Calculated properties

At the HSE06-D3(BJ)//r2SCAN+rVV10 with a ωB97M-V cluster correction level, the etch step (*Ge)3Ge(OH) + H2O(g) → (*Ge)2Ge(OH)2 + *GeH (H2O breaking the Ge-Ge back bond) on slab of Ge(111) whose top-layer atoms are each capped with one H (simulation box with 1.25 nm² in-plane area) (remark: r2SCAN+rVV10 missed its lab check on barriers) shows an E(TS) − E(adsorbed reactants) of 2.26 eV, an E(TS) − E(separated reactants) of 1.92 eV and a ΔE‡_rev of 1.26 eV.
At the r2SCAN+rVV10 level, the reaction In(CH3)3(g) + H* → In(CH3)2* + CH4(g) (exchange with a surface group; the molecule's C atom bonds to the surface group's H atom, and the rest of the molecule stays on the surface) at a surface N atom on H-covered InN(000-1) surface (θ_H = 0.75 ML, cell area 1.30 nm²) (remark: not checked against measurements) shows a surface reaction barrier from the adsorbed reactant, E_act of 1.43 eV, an apparent activation energy (TS relative to the separated reactants) of -0.41 eV and a reverse barrier from the adsorbed products of 0.56 eV.
At the HSE06-D3(BJ)//r2SCAN+rVV10 level, the reaction HCl(g) → Cl* + H* (dissociative adsorption) at two atoms of one trimer (bare As and bare As) on clean GaAs(111)B-2×2 (1.66 nm² cell) (remark: r2SCAN+rVV10 missed its lab check on barriers; a lower path may exist) shows a surface reaction barrier from the adsorbed reactant, E_act of 1.48 eV, an apparent activation energy (TS relative to the separated reactants) of 1.08 eV and a backward reaction barrier of 0.07 eV.
At the HSE06-D3(BJ)//r2SCAN+rVV10 with a ωB97M-V cluster correction level, the etch step (*O)SiF3 + HCl(g) → *OH + SiClF3(g) (HCl breaking the last Si-O back bond; once the site has reacted with 3 HF) on α-quartz SiO2(0001) with a bare, siloxane-reconstructed surface (simulation box with 1.44 nm² in-plane area) (remark: r2SCAN+rVV10 missed its lab check on barriers) shows an E(TS) − E(adsorbed reactants) of 1.49 eV, an E(TS) − E(separated reactants) of 1.25 eV, a reverse barrier from the adsorbed products of 1.21 eV and a ΔE_overall (maximum of later-state minus earlier-state energy, incl. desorption) of 1.49 eV.
At the ωB97M-V//r2SCAN+rVV10 level, the ligand transfer F* + SiHCl(CH3)2 → Cl* + SiHF(CH3)2, which hands Cl to the added Zn atom (originally bonded to 5 F) on ZnF2 (110) with one ZnF2 unit added (periodic surface cell, 1.65 nm² in area) (remark: r2SCAN+rVV10 missed its lab check on barriers) shows a forward activation barrier starting from the adsorbed reactant of 0.49 eV, an energy of the transition state relative to the isolated reactants of -0.55 eV and a reverse barrier from the adsorbed products of 0.99 eV.
At the rev-vdW-DF2 on r2SCAN+rVV10 geometries level, the reaction Zn-O + NH3 → Zn-NH2 + H-O of one molecule with one Zn-O bond in a-InGaZnO4 (at one 1.95 Å bond picked for a low transition state and for a low product, with the attacked Zn bonded to 4 O, and the leaving O to 2 Zn, 1 Ga and 1 In at angles of 90°, 104° and 157° to the bond) (remark: barely checked against measurements; a learned potential made the glass; other bonds change too; probably about 0.2 eV too low, to judge by coupled cluster on molecules; the search is unsure in glasses with a metal; includes the molecule's move from another atom, where it may react more easily; the attacked bond doesn't fully break; a higher saddle may lie on the way) shows an energy barrier relative to the most stable pre-reaction complex at the bond of 0.80 eV.
At the ωB97M-V//r2SCAN+rVV10 level, the etch step *Y + *OH + HCl(g) + H2O(g) → *Y-Cl + H2O(g) + H2O(g) (HCl turning OH into H2O, with H2O as the proton's relay) on hydroxylated bixbyite Y2O3(111), with 3.1 bridging OH per nm² (1.94 nm² cell) (remark: not checked against measurements; a barrierless path may exist; a lower path may exist; the barrier may be largely the molecule's release from another site) shows a forward activation barrier starting from the adsorbed reactant of 0.25 eV, an energy of the transition state relative to the isolated reactants of -0.72 eV, a reverse barrier from the adsorbed products of 1.99 eV and a max_(i<j) (Ej − Ei) along the reaction path, including desorption of 1.60 eV.
According to rev-vdW-DF2 on r2SCAN+rVV10 geometries, the reaction Al-O + NH3 → Al-NH2 + H-O of one molecule with one Al-O bond in a-Al3O3N (one representative 1.77 Å bond, attacked Al coordinated by 3 O and 1 N, leaving O by 3 Al at 112° and 114° to that bond) (remark: barely checked against measurements; a learned potential made the glass; other bonds change too; probably about 0.2 eV too low, to judge by coupled cluster on molecules; the search is unsure in glasses with a metal; includes the molecule's move from another atom, where it may react more easily; the attacked bond doesn't fully break; a higher saddle may lie on the way) has an energy barrier relative to the most stable pre-reaction complex at the bond of 2.43 eV.
At the RPBE//r2SCAN+rVV10 level, the reaction GeH3* → GeH2* + H* (decomposition of an adsorbed fragment; the group's H moves to a surface Si atom that is three or more bonds from its site) at the two atoms of one dimer (Si-GeH3 and Ge-H) on otherwise unpassivated Si(001)-(2×1) (slab model with a 2.36 nm² lateral cell) (remark: r2SCAN+rVV10 missed its lab check on barriers; a bare dimer is flat rather than buckled in some state; a lower path may exist; a spin crossing wasn't calculated; a structure isn't fully relaxed; may be too high, as neighbouring dimers tilt alike at a saddle) shows an activation energy of 0.92 eV and a backward reaction barrier of 0.40 eV.
At the RPBE//r2SCAN+rVV10 level, the reaction Si2H6(g) → SiH3* + SiH3* (dissociative adsorption) at the two atoms of one dimer (bare As and bare As) on clean β2(2×4) reconstruction of InAs(001) (outermost-layer dimer, 2.96 nm² slab cell) (remark: r2SCAN+rVV10 missed its lab check on barriers) shows a surface reaction barrier from the adsorbed reactant, E_act of 1.53 eV, an apparent activation energy (TS relative to the separated reactants) of 1.79 eV, a backward reaction barrier of 0.93 eV and a maximum uphill energy along the reaction pathway, from any state to any later one of 1.79 eV.
According to r2SCAN+rVV10, the etch step (*Si)3CH + Cl(g) → (*Si)3C• + HCl(g) (Cl• taking H) on 4H-polytype SiC(000-1) with one H atom bonded to each outermost C (periodic surface cell, 0.98 nm² in area) (remark: this method missed its lab check on barriers; no saddle was found; on the hexagonally stacked one of this polytype's two terraces; semilocal DFT tends to lower or remove radicals' barriers; the gas has taken charge in one state, which semilocal DFT tends to put too low) has a forward activation barrier starting from the adsorbed reactant of 0.95 eV.
At the ωB97M-V//r2SCAN+rVV10 with a CCSD(T) cluster correction level, the reaction N-BCl2* + NH3 → N-BCl(NH2)* + HCl (co-reactant's ligand exchange; following N-H* + BCl3 → N-BCl2* + HCl; the grafted B is bonded to one NH of the surface) on β-Si3N4(0001) terminated with 6.0 NH2 and 6.0 NH groups per nm² (slab model with a 1.50 nm² lateral cell) (remark: r2SCAN+rVV10 missed its lab check on barriers) shows a forward activation energy, maximum minimum-to-transition-state rise of 0.48 eV and a reverse barrier (largest rise from a minimum to a saddle) of 0.68 eV.
At the r2SCAN+rVV10 level, the reaction La-O + NH3 → La-NH2 + H-O of one molecule with one La-O bond in a-La2Hf2O7 (bond with the minimum transition-state energy among those sampled) (remark: barely checked against measurements; a learned potential made the glass; probably about 0.2 eV too low, to judge by coupled cluster on molecules; the search is unsure in glasses with a metal) shows an energy barrier relative to the most stable pre-reaction complex at the bond of 0.15 eV.
At the r2SCAN+rVV10 level, the reaction Ni(CO)4 → Ni(CO)3* + CO (neutral ligand's displacement) on hydroxylated monoclinic HfO2(-111), with 2.3 terminal OH and 2.3 bridging OH per nm² (1.31 nm² cell) (remark: not checked against measurements) shows a surface reaction barrier from the adsorbed reactant, E_act of 1.10 eV, an apparent activation energy (TS relative to the separated reactants) of 0.29 eV, a reverse barrier from the adsorbed products of 0.63 eV and a ΔE‡_overall, largest rise from any state to a subsequent one, desorption step included of 1.10 eV.
At the ωB97M-V//r2SCAN+rVV10 level, the ligand transfer F* + BBr3 → Br* + BFBr2, which hands Br to a top Al atom (originally bonded to 4 F and 2 O) on amorphous AlOF (1.39 nm² cell) (remark: r2SCAN+rVV10 missed its lab check on barriers; a lower path may exist; one site of one small amorphous model; the saddle may be that of another motion; the starting site has a lower form) shows a forward activation barrier starting from the adsorbed reactant of 0.89 eV, an energy of the transition state relative to the isolated reactants of 0.19 eV and a reverse barrier from the adsorbed products of 0.28 eV.
According to rev-vdW-DF2//r2SCAN+rVV10, the reaction O-H* + SnMe4 → O-SnMe3* + CH4 (first ligand exchange) on hydroxylated α-Al2O3(0001), with 15.3 bridging OH per nm² (1.37 nm² cell) (remark: r2SCAN+rVV10 missed its lab check on barriers) has an E(TS) − E(adsorbed reactants) of 1.78 eV, a ΔE‡ relative to separated reactants of 1.33 eV, a reverse barrier from the adsorbed products of 2.36 eV and an effective activation barrier E_eff (maximum height of any state above any preceding state, desorption included) of 1.78 eV.
At the r2SCAN+rVV10 level, the reaction N-TiCl3* + NH3 + NH3 → N-TiCl2(NH2)* + NH3·HCl (co-reactant's ligand exchange; following N-H* + TiCl4 → N-TiCl3* + HCl; the grafted Ti is bonded to one N and two NH of the surface) on NH-terminated TiN(111) with NH at every N site of the next layer (slab model with a 0.93 nm² lateral cell) (remark: this method missed its lab check on barriers; a higher saddle may lie on the way; the saddle covers only a later part of the step; the saddle covers only part of the step; the saddle may be that of another motion) shows a surface reaction barrier from the adsorbed reactant, E_act of 0.76 eV, an apparent activation energy (TS relative to the separated reactants) of -0.56 eV and a reverse barrier relative to an intermediate state of 0.70 eV.
At the RPBE//r2SCAN+rVV10 level, the ligand transfer F* + AlCl(CH3)2 → CH3* + AlFCl(CH3), which hands CH3 to a top Ga atom (originally bonded to 3 N and 3 F) on F-covered GaN(0001) having three F atoms for each four uppermost Ga (periodic surface cell, 1.40 nm² in area) (remark: r2SCAN+rVV10 missed its lab check on barriers; a barrierless path may exist; a bond has opened before the start, over an unknown barrier; other bonds change too; the polar slab has an unscreened field) shows a forward activation barrier starting from the adsorbed reactant of 0.26 eV and a max_(i<j) (Ej − Ei) along the reaction path, including desorption of 1.99 eV.
At the PBE0-D3(BJ) on r2SCAN+rVV10 geometries level, the reaction Al-O + H2O → Al-OH + H-O of one molecule with one Al-O bond in a-LaAlO3 (at a representative 1.75 Å Al–O bond, attacked Al coordinated by 4 O, leaving O by 2 Al and 2 La at 85°, 121° and 126° to the bond) (remark: barely checked against measurements; a learned potential made the glass; other bonds change too; probably about 0.2 eV too low, to judge by coupled cluster on molecules; the search is unsure in glasses with a metal; includes the molecule's move from another atom, where it may react more easily) shows an energy barrier relative to the most stable pre-reaction complex at the bond of 0.70 eV.
According to HSE06-D3(BJ)//r2SCAN+rVV10 with a CCSD(T) cluster correction, the reaction GeCl3* + H* → GeCl2* + HCl(g) (elimination from an adsorbed fragment; the group's Cl leaves with the other site's H) at the two atoms of one dimer (Si-GeCl3 and Si-H) on otherwise H-terminated Si(001)-(2×1) (simulation box cross-sectional area: 2.36 nm2) (remark: not checked against measurements; the saddle may be that of another motion) has an activation energy of 3.04 eV.
According to r2SCAN+rVV10, the reaction SiH3(g) + H* → SiH4(g) (abstraction by a radical) at a surface C atom on H-covered diamond(001)-2×1 (slab model with a 1.01 nm² lateral cell) (remark: this method missed its lab check on barriers) has a surface reaction barrier from the adsorbed reactant, E_act of 0.70 eV, an apparent activation energy (TS relative to the separated reactants) of 0.53 eV, a reverse barrier from the adsorbed products of 0.17 eV and a ΔE‡_overall, largest rise from any state to a subsequent one, desorption step included of 0.76 eV.
At the ωB97M-V//r2SCAN+rVV10 level, the reaction CH3* + H* → CH4(g) (recombinative desorption) at two bonded surface atoms (Al-CH3 and Sb-H) on otherwise uncovered (110) surface of AlSb (slab model with a 1.61 nm² lateral cell) (remark: r2SCAN+rVV10 missed its lab check on barriers) shows an activation energy of 1.53 eV and a reverse barrier from the adsorbed products of 1.75 eV.
At the r2SCAN+rVV10 level, the reaction Si-Si + NH3 → Si-NH2 + H-Si of one molecule with one Si-Si bond in amorphous Si40O70 cell representing SiOₓ at x = 1.75 (bond with the minimum transition-state energy among those sampled) (remark: barely checked against measurements; the glass is a bond-switching model; probably about 0.2 eV too low, to judge by coupled cluster on molecules) shows an energy barrier relative to the most stable pre-reaction complex at the bond of 2.01 eV.
According to r2SCAN+rVV10, the ligand transfer F* + Al(NMe2)3 → NMe2* + AlF(NMe2)2, which hands NMe2 to the added Al atom (originally bonded to 5 F) on α-AlF3(01-12) with one added AlF3 unit (1.92 nm² cell) (remark: this method missed its lab check on barriers; a lower path may exist; no saddle was found; the barrier may be largely the molecule's release from another site; the product has a lower form) has a forward activation barrier starting from the adsorbed reactant of 3.01 eV.
According to RPBE//r2SCAN+rVV10, the ligand transfer F* + SiBr4 → Br* + SiFBr3, which hands Br to a top Zr atom (originally bonded to 6 F) on β-ZrF4(-111) (1.80 nm² cell) (remark: r2SCAN+rVV10 missed its lab check on barriers) has a forward activation barrier starting from the adsorbed reactant of 1.00 eV, an energy of the transition state relative to the isolated reactants of 1.40 eV, a reverse barrier from the adsorbed products of 1.12 eV and a max_(i<j) (Ej − Ei) along the reaction path, including desorption of 1.40 eV.
According to r2SCAN+rVV10, the reaction Ge-Ge + NH3 → Ge-NH2 + H-Ge of one molecule with one Ge-Ge bond in a-GeSe (one bond chosen as typical (2.6 Å), attacked Ge coordinated by 3 Se and 1 Ge, leaving Ge by 2 Se and 1 Ge, angles to the bond 94°, 103°) (remark: barely checked against measurements; a learned potential made the glass; other bonds change too; probably about 0.2 eV too low, to judge by coupled cluster on molecules; includes the molecule's move from another atom, where it may react more easily; the attacked bond doesn't fully break) has an energy barrier relative to the most stable pre-reaction complex at the bond of 1.92 eV.
According to r2SCAN+rVV10, the etch step HF(g) → F (on 1 Ti) + H (on 1 O), with the surface's Ti-F formed (HF splitting its H-F bond, starting over Ti and O) on fluorinated anatase TiO2(001) slab, terminal F density 4.7 nm⁻² (periodic surface cell, 1.28 nm² in area) (remark: not checked against measurements) has a forward activation barrier starting from the adsorbed reactant of 0.02 eV, an energy of the transition state relative to the isolated reactants of -0.33 eV, a backward reaction barrier of 0.58 eV and an effective activation energy Ea,eff (largest uphill climb from any state to a later one) of 0.02 eV.
According to HSE06-D3(BJ)//r2SCAN+rVV10, the ligand transfer O* + SiF4 → O-SiF3* + F*, which hands F to a top In atom (originally bonded to 5 O) on pristine bixbyite In2O3(111) surface (periodic surface cell, 1.78 nm² in area) (remark: not checked against measurements; a higher saddle may lie on the way; the ligand ends on another atom; the saddle covers only a later part of the step) has a forward activation barrier starting from the adsorbed reactant of 0.56 eV and an energy of the transition state relative to the isolated reactants of -0.73 eV.
At the rev-vdW-DF2//r2SCAN+rVV10 level, the reaction In(CH3)2* → InCH3* + CH3* (decomposition of an adsorbed fragment; the group's CH3 moves to a surface Al atom that is three or more bonds from its site, and its In atom bonds to a surface N atom that is two bonds from its site) at two bonded surface atoms (Al-H and N-In(CH3)2) on otherwise clean AlN(10-10) (1.23 nm² cell) (remark: r2SCAN+rVV10 missed its lab check on barriers; the saddle may be that of another motion) shows an activation energy of 0.10 eV and a ΔE‡_rev of 0.38 eV.
At the r2SCAN+rVV10 level, the reaction ZnEt2 → ZnEt* + Et* (dissociative adsorption) on uncovered Cu(100) surface (slab model with a 1.01 nm² lateral cell) (remark: this method missed its lab check on barriers; a higher saddle may lie on the way; no saddle was found) shows a barrier height with respect to the start of the path of 0.00 eV.
According to PBE0-D3(BJ) on r2SCAN+rVV10 geometries, the reaction Si-O + NH3 → Si-NH2 + H-O of one molecule with one Si-O bond in amorphous CaMgSi2O6 (at one 1.65 Å bond picked for a low product, with the attacked Si bonded to 4 O, and the leaving O to 1 Si and 2 Mg at angles of 113° and 125° to the bond) (remark: barely checked against measurements; a learned potential made the glass; other bonds change too; probably about 0.2 eV too low, to judge by coupled cluster on molecules; the search is unsure in glasses with a metal; includes the molecule's move from another atom, where it may react more easily) has an energy barrier relative to the most stable pre-reaction complex at the bond of 2.26 eV.
According to r2SCAN+rVV10, the reaction O-H* + InMe2(dmp) → O-InMe(dmp)* + CH4 (first ligand exchange; dmp = 3-dimethylaminopropyl) on hydroxylated rutile SnO2(110) with 4.7 terminal OH and 4.7 bridging OH per nm² (slab model with a 1.29 nm² lateral cell) (remark: this method missed its lab check on barriers; a barrierless path may exist; a higher saddle may lie on the way; other bonds change too; sensitive to the slab's thickness) has a surface reaction barrier from the adsorbed reactant, E_act of 0.28 eV, an apparent activation energy (TS relative to the separated reactants) of -0.41 eV, a reverse barrier from the adsorbed products of 1.72 eV and a ΔE‡_overall, largest rise from any state to a subsequent one, desorption step included of 0.28 eV.